| crystal | symmetry | system | theory | result |
|---|---|---|---|---|
| La4Hf | R-3m | under 2 GPa pressure | GGA-PBEsol | lowest optical phonon at the zone centre (negative if imaginary) 28.44 cm⁻¹ |
| EuY2O4I | P4/mmm | - | r²SCAN | bulk modulus 65 GPa |